Simulation summary

## IrSi64 (space group R-3m), element: Ir
r2SCAN, calibrated results
isomer shift of ¹⁹³Ir: 0.01 mm/s